cubic RuAl in Pm$\bar{3}$m, Ir$_{Al}$ center
functional: RPBE
remark: it's magnetic in only some functionals
μ_Ir of the defect atom (local, > 0 if aligned with the cell moment): 0.00 μB